Calculated properties

Calculations on RuIrCu (P4/nmm) with r2SCAN yield a resistivity times mean free path along worst axis of 12.7 ×10⁻¹⁶ Ω m².

Calculations on ScVP (Pnma) with r2SCAN yield a states at the Fermi level per eV per atom of its element (Sc 3d) of 0.55, a states at the Fermi level per eV per atom of its element (V 3d) of 0.81 and a states at the Fermi level per eV per atom of its element (P 3p) of 0.048.

Calculations on Ce2NbReN6 (P2_1/c) with r2SCAN yield a volume of 12.2 Å³/atom.

With HSE06, we obtain for Fr2KYbCl6 (Fm-3m) a theoretical least direct gap of 3.90 eV.

Calculations on MgRh3 (Imm2) with r2SCAN yield a bulk modulus of 203 GPa.

Calculations on YVS3 (Pnma) with r2SCAN yield a shear modulus of 42.6 GPa, a Young's modulus of 110 GPa, a Poisson ratio of 0.30, a density of 4.07 g/cm³, a hydrostatic bulk modulus of 88.5 GPa and a universal anisotropy index of 0.37.

Calculations on MgV2O6 (C2/m) with HSE06 yield a theoretical band gap of 4.21 eV.

With HSE06, we obtain for LiFe(AsO4)(CO3) (P1) a sizes of the largest moments within atomic spheres (Fe) of 3.88 μB and a sizes of the largest moments within atomic spheres (O) of 0.18 μB.